First-principles data

[r2SCAN+rVV10] orthorhombic InAgTeSe in I2_12_12_1: average volume per atom = 30 Å3/atom
[Boltzmann equation in the hybrid HSE06] triclinic tin tungsten molybdenum oxide SnWMo2O8 in P-1 (remark: without scattering by spins): ratio of largest to smallest principal lattice thermal conductivity at 300 K from the phonon Boltzmann equation at the HSE06 level = 1.37, HSE06-BTE phonon thermal conductivity at 300 K, minimised over all directions = 17.63 W/mK, Tr(κph)/3 at 300 K at the HSE06 level = 21.0 W/mK
[r²SCAN] trigonal Ru2Ba4Li2KH15 in P-3m1: enthalpy of formation = -0.6 eV/atom
[r²SCAN] rhombohedral Bi3LaGe3Se3S9 in R3c: magnetization M = 0.0 μB per atom
[r²SCAN] tetragonal Cu2AgPSe4 in I-42m: calculated band gap Eg = 0.5 eV
[r²SCAN] orthorhombic rhenium technetium aluminum boride ReTcAlB2 in Cmcm: average volume per atom = 11 Å3/atom
[r²SCAN] tetragonal AgBSe2 in I-42d: average volume per atom = 19 Å3/atom
[strained cells' stresses (r2SCAN+rVV10)] hexagonal cesium niobium tungsten selenide CsNbW2Se6 in P-62m, temperature: 600, bands: hse06, carriers: electrons, doping: 19: longitudinal modulus CL as entered in AMSET = 70 GPa
[r²SCAN] cubic platinum tin sulfide PtSnS in P2_13, (100)-oriented surface: VBM depth below vacuum = 5.3 eV
[r2SCAN+rVV10] (SF3)(BF4) in I222, (321) surface: surface energy σ = 0.1 J/m^2
[r²SCAN] hexagonal magnesium tungsten oxide Mg2W3O8 in P6_3mc, temperature: 300: largest principal value of the r2SCAN BTE lattice thermal conductivity tensor at 300 K = 23.98 W/mK, average LTC at 300 K excluding isotope scattering, from r2SCAN Boltzmann transport calculations = 20.16 W/mK, fractional four-phonon contribution to the inverse lifetime of heat-carrying phonons at 300 K from Boltzmann transport theory at the r2SCAN level = 1.7 %, phonon mean free path at 50% cumulative lattice thermal conductivity at 300 K (BTE, r2SCAN) = 104.3 nm, BTE-calculated LTC along the a axis at 300 K using r2SCAN = 23.98 W/mK, lattice contribution to the thermal conductivity along b at 300 K (Boltzmann transport, r2SCAN meta-GGA) = 23.98 W/mK
[r²SCAN] CaMgSi4 in Immm: crystal density = 2.52 g/cm^3, E_compound − E_competing phases = 171 meV atom⁻¹, cohesive energy per atom = 3.84 eV/atom, DOS at EF = 0.28 per eV per atom
[vdW-DF-cx] trigonal TiBiSbO6 in P312: magnetization M = 0.0 μB per atom
[vdW-DF3-opt2] hexagonal barium aluminum silicide Ba3Al2Si3 in P-62m: magnetization M = 0.0 μB per atom
[r²SCAN] Sc3BiSb2 in Cmcm: magnetization M = 0.0 μB per atom
[r2SCAN+U] orthorhombic iron vanadium oxide FeV3O8 in Amm2: magnetization M = 0.0 μB per atom